| crystal | case | functional | remark | lower limit of log10 of the uptake rate on Ru(0001) over that on SiOCH (250 °C) | lower limit of log10 of the uptake rate on Ru(0001) over that on SiOCH (350 °C) | upper limit of log10 of the uptake rate on Ru(0001) over that on SiOCH (250 °C) | upper limit of log10 of the uptake rate on Ru(0001) over that on SiOCH (350 °C) |
|---|---|---|---|---|---|---|---|
| uncovered Ru(0001) compared with a SiOCH surrogate, methylated amorphous SiO2 carrying 2.8 Si-bound CH3 and 1.4 OH per nm² | initial uptake of tricarbonyl(trimethylenemethane)ruthenium after the inhibitor 3-hexyne (100 Pa; a full layer wherever it stays), p_precursor = 10 Pa | transition-state theory on optB88-vdW//r2SCAN+rVV10 (no better than guessing on published processes) | r2SCAN+rVV10 missed its lab check on sticking probabilities; first steps on ideal surfaces, not a film's selectivity; one patch of a glass that a learned potential made; the limits are for a further step that takes 1 s or no time; the slab may have a lower form; this approach missed its lab check on selectivity; uptake on Ru(0001) is rough; uptake on SiOCH may be too low | -11.3 | -9.6 | -9.6 | -6.1 |